## a-In–Ga–Zn–O with cation ratio In:Ga:Zn = 2:2:1, Ga atom (neighbours O at 1.87, 1.88, 1.88 and 1.88 Å; H at 1.92 Å; nearest metal Zn at 3.02 Å; 1.92 Å from the defect) at interstitial H (charge 0; as H on metal; nearest metals Zn at 1.7 Å, Ga at 1.9 Å, In at 2.9 Å, Ga at 3.1 Å and In at 3.1 Å)
LAK on r²SCAN geometries results
remark: a learned potential made the glass; the structure isn't a minimum in HSE06; the isotropic part lacks core polarization; this form is never the stable one in HSE06
⁶⁹Ga isotropic HFC constant: -90.0 MHz
⁶⁹Ga hyperfine tensor principal component with the smallest absolute value: -77.0 MHz
principal value of A(⁶⁹Ga) with the second-largest magnitude: -95.0 MHz
largest-magnitude ⁶⁹Ga A-tensor principal component: -98.0 MHz

## amorphous gallium zinc oxide with an atomic Ga:Zn ratio of 1:1, O atom (bonded to 1 Ga and 3 Zn; to 1 Ga and 2 Zn without the defect; 3.92 Å from the defect) at interstitial H (charge -1; as a hydroxyl; nearest metals Zn at 2.5 Å, Ga at 2.6 Å, Zn at 2.6 Å, Zn at 2.6 Å and Zn at 2.6 Å)
HSE06 on r²SCAN geometries results
remark: such values missed their lab check; a learned potential made the glass; it may ionize in a larger cell; metals trap two of the electrons, and in HSE06 such forms are almost never as stable as charge +1; includes a lasting rearrangement of the glass
¹⁷O quadrupolar coupling constant C_Q: -4.50 MHz

## tetragonal ZrO₂:Si (P42/nmc, Si at 6.25% of cations), epitaxially strained to the (001) plane of the polar phase at +1% biaxial strain, in its own lowest-energy orientation, single Zr₃₀Si₂O₆₄ SQS
DFT (PBEsol) results
remark: the same calculation in r2SCAN+rVV10 missed its lab check; the tetragonal cell is distorted, and is tetragonal only on average
one third of the trace of the static dielectric tensor at fixed strain: 31.0
clamped out-of-plane static dielectric constant with the c axis lying in the film plane: 37.8
lowest principal low-frequency permittivity at constant strain, electronic plus ionic: 20.5
intermediate principal static dielectric constant at constant strain: 30.7
maximum principal value of the clamped static dielectric tensor (constant strain): 41.7

## gas-phase reaction VI → V + I
PBE0-D3(BJ) results
remark: a ground state's spin is unsure
bond strength as the dissociation enthalpy at T = 298 K: 329.7 kJ mol⁻¹
reaction entropy at 298 K and 1 bar: 89 J/(mol K)

## anatase TiO2 (I41/amd), B migration by the interstitial mechanism, path: the lowest for long-range travel, charge +3
HSE06 hybrid DFT results
remark: not checked against measurements
migration energy: 1.07 eV
pressure derivative of the migration barrier, dE_m/dP: 2.4 Å³
biaxial strain sensitivity of the activation energy for migration, (001) plane, tension positive: -59 meV/%
lower limit over orientations of the slope of hopping barrier versus tensile strain, uniaxial loading along [100]: -26 meV/%
maximum strain derivative of the migration barrier over orientations, uniaxial stress along [100] (tensile strain positive): -21 meV/%

## ion-pair production in the gas phase (e + WCl(NH₂) → WCl⁺ + NH₂⁻ + e)
r²SCAN-D4//ωB97X-D3(BJ) results
remark: not checked against measurements; a ground state's spin is unsure
thermochemical threshold at 0 K: 11.53 eV

## boron-doped SiGe (F-43m) with a dopant concentration of 7.3×10²⁰ atoms/cm³ (3.12% of the germanium replaced), ordered alloy, neutral dopants in a periodic supercell, undoped r2SCAN lattice parameters, without SOC
TASK on r²SCAN geometries results
remark: the same calculation in HSE06 missed its lab check
optical (conductivity) effective mass of holes: 0.296 m0
unscreened plasma frequency: 1.85 eV

## reaction Zn(hfac)* → Zn* + hfac* on Ir(111), hfac: hexafluoroacetylacetonate
harmonic transition-state theory on r²SCAN+rVV10//rev-vdW-DF2 results
remark: the same calculation in rev-vdW-DF2 missed its lab check on barriers
log10(kf/s⁻¹) at 200 °C: 6.2
log10(kf/s⁻¹) at 300 °C: 7.2
log10(kf/s⁻¹) at 400 °C: 8.0
log10 of the site-normalized backward rate constant in s⁻¹ at unit coverages, 300 °C: 10.7